DFT results

HfO₂ on Si(110) with an interfacial SiO₂ layer, O atom (bonded to 1 Si at 1.63 Å and 2 Hf at 2.20 to 2.26 Å; 2.9 Å from the defect's centre; 0.4 Å into the amorphous SiO2 from the SiO2/HfO2 interface nearest the channel's lower face) at interstitial O (charge -2; 0.8 Å into the amorphous HfO2 from the SiO2/HfO2 interface nearest the channel's lower face) in a stack; r²SCAN ΔSCF on HSE06 geometries (remark: atoms' shifts narrowly missed their lab check; one small model of the interface; includes a wider rearrangement of the stack); O 1s CLS vs. the average BE in the interior of the defect-free a-SiO₂ layer atop the channel -1.27 eV
Mo(411) surface (space group Im3̄m, #229), miscut from (211), without reconstruction; LDA on rescaled PBEsol geometries (remark: not checked against measurements); workfunction 4.13 eV [observed: Mo (Im-3m): work function 4.55 eV (zero-temperature intercept of linear fit in T)]
bare non-crystalline InGaZnO₄, surface Zn atom (bonded to 3 O, and to F of the adsorbate; 1.5 Å below the adsorbate-free surface's top heavy atom) beside reacted HF (split into F (on In and Zn) and H (on O)), surface concentration Γ = 0.86 nm⁻²; r²SCAN on r²SCAN+rVV10 geometries (remark: one small patch, and a learned potential made the glass; other products may be lower); ground-state Bader charge of Zn 1.32 e; Bader charge on Zn in the core-hole state, including the charge of the hole 1.92 e
clean Ru(0001) surface, reaction Hf(MeCp)2Me(OMe) → C14H19HfO* + H* (by C-H scission; Hf(MeCp)2Me(OMe) = methoxo(methyl)bis(methylcyclopentadienyl)hafnium) at a full inhibitor layer of butanal (bound by butanal → C4H7O* + ½ H2; 3.8 per nm²), 1.57 nm² periodic slab, gas held at 10 Pa; transition-state theory on r²SCAN+rVV10 (remark: not checked against measurements; a product has no bond to the surface, and might desorb; assumes that the H is carried off; the inhibitors move aside, over an unknown barrier; with estimated vibrations); base-10 logarithm of the per-site net rate in s⁻¹ at 150 °C, assuming no competing reactions -11.9; base-10 logarithm of the per-site net rate in s⁻¹ at 250 °C, assuming no competing reactions -10.5; base-10 logarithm of the per-site net rate in s⁻¹ at 350 °C, assuming no competing reactions -9.5
zincblende SiC, Gd substituting for Si, net charge -1 per defect, number density 1 x 10^20/cm^3, scattering by free charge carriers excluded; PBEsol (partly with r²SCAN force constants) + T-matrix and Boltzmann transport (remark: the same calculation in r2SCAN missed its lab check on dopants that give free carriers; the defect's scattering is probably a little low; from a small supercell, whose images affect the defect strongly); κ_L (300 K, defect IFC perturbation only) 227 W/(m K)
alpha-quartz SiO2 (space group P3221), S on O's site, charge +1, spin 1/2, about C1 symmetry, nucleus: O with 2 Si at 1.62 Å, 3.31 Å from the atom with the most spin; HSE06; principal component of A(¹⁷O) with the smallest absolute value -3.41 MHz; ¹⁷O A-tensor eigenvalue of intermediate magnitude -3.44 MHz; oxygen-17 hyperfine interaction tensor eigenvalue farthest from zero -9.51 MHz; core-polarization contribution to the ¹⁷O isotropic hyperfine coupling constant 1.41 MHz
freestanding (010)-oriented HfO₂ thin film 2 cation layers thick, cut from the ferroelectric orthorhombic Pca2_1 phase, polar along c, each face carrying 2 H₂O per 26 Å² surface cell; PBEsol on r²SCAN+rVV10 geometries (remark: not checked against measurements); E_rel w.r.t. monoclinic P21/c bulk and H₂O(g) at 0 K -63.2 meV per cation; bulk energy of the parent phase with respect to monoclinic P21/c bulk 60.0 meV per cation
diamond cubic Si (space group Fd-3m), B on Si's site next to a vacancy of Si, net spin 1 μB at charge 0 and 2 μB at charge -1; HISS (remark: the spin is unsure; such values missed their lab check); vertical luminescence energy for conduction-band electron capture, initial defect charge 0 0.22 eV; vertical photoionisation energy for electron release from charge state -1 0.67 eV; vertical photoluminescence energy for hole capture at charge -1 0.75 eV; vertical optical transition energy for hole ionization at q = 0 1.20 eV